Calculated properties

HSE06 ΔSCF on r2SCAN geometries gives Y on La's site next to interstitial H in hexagonal La2O3 in P-3m1 (charge +1, atom: Y with 6 O at 2.17 to 2.55 Å and 1 H at 2.42 Å, part of the defect) (remark: such values missed their lab check, which had only other elements) an Y 3d core-level shift with respect to Y_La in the 0 charge state of -0.08 eV.